[at 0 K, r²SCAN] KAsH2 (space group Imm2): largest clamped electro-optic coefficient = 2.86 pm/V, highest clamped EO figure of merit n³r = 16.5 pm/V, clamped (n³r/ε)_max with ε along the field = 2.77 pm/V
[r2SCAN meta-GGA] Li4CaSb2 (space group P6_3/mmc): atomic volume = 22 Å³/atom
[r2SCAN meta-GGA] Ce2RuN4 (space group I4/mmm) (remark: the magnetic order is undecided): maximum atomic magnetic moment μ_max = 0.06 μ_B, volume magnetization μ0M = 0.03 T, absolute spin polarisation at the Fermi level = 13 %, energy of the lowest non-ferromagnetic order relative to the ferromagnetic state = 0.0 meV per magnetic atom
[DFT (PBEsol)] ZrTiN (space group Imma): logarithmic average phonon frequency ω_log = 25.2 meV, λ × mean-squared phonon energy = 323 meV²
[r2SCAN meta-GGA] YbRh6P4 (space group P-6m2): atomic volume = 14 Å³/atom
[DFT (PBE)] TaCuZn (space group Imma): ΔEf = 0.0 eV per atom
[DFT (PBE)] TlSbS2 (space group P2_1/m): smallest principal value of the conduction-band effective mass tensor = 0.17 mₑ, m*e along the heaviest axis = 0.75 mₑ, conduction-band density of states effective mass = 0.52 mₑ, energy of the next band above the CBM at the same k-point, relative to the CBM = 0.75 eV, minimum energy separation to the next conduction band for states near the CBM = 0.38 eV, minimum eigenvalue of the hole effective-mass tensor = 0.58 mₑ
[r²SCAN+D4] SbOF (space group Pbcm): ΔEf = -1.9 eV per atom
[r2SCAN meta-GGA] BaS (space group P6_3/mmc): conduction-band density of states effective mass = 1.38 mₑ, smallest principal value of the conduction-band effective mass tensor = 0.44 mₑ, m*e along the heaviest axis = 0.74 mₑ, energy of the next band above the CBM at the same k-point, relative to the CBM = 2.18 eV, hole DOS mass = 0.84 mₑ, minimum eigenvalue of the hole effective-mass tensor = 0.26 mₑ
[r2SCAN meta-GGA] ThPt3B (space group P4mm): mass per unit volume = 16.50 g/cm³, energy relative to competing phases = -28 meV per atom, E_coh per atom = 6.83 eV per atom, electronic DOS g(EF) = 0.51 per eV per atom
[r²SCAN with independent particles and HSE06's gap, where absorption reaches 1 per μm] NaGe2N3 (space group Cmc21) (remark: by direct transitions alone, 0.19 eV above the indirect gap): photon energy at which the absorption coefficient reaches 1 μm⁻¹ = 4.20 eV
[r²SCAN+rVV10] NaPOS2 (space group P2_1): ΔEf = -1.2 eV per atom
[DFT (PBEsol)] Zr4CN3 (space group R-3m): ΔEf = -1.7 eV per atom
[DFT-LDA] MgAl2SiP4 (space group I-4): attenuation length at a wavelength of 30.4 nm from time-dependent DFT = 287.4 nm, attenuation length at a wavelength of 58.4 nm from time-dependent DFT = 54.5 nm, TDDFT reflectance at 30.4 nm = 0.14 %, TDDFT reflectance at 58.4 nm = 4.5 %, attenuation length at λ = 30.4 nm normalized to its value at λ = 58.4 nm = 5.3
[r2SCAN meta-GGA] V5OsSi2 (space group P-4m2): magnetic moment = 0.0 μB per atom
[r2SCAN meta-GGA] Sr3In2P4 (space group Pnnm): ΔEf = -1.0 eV per atom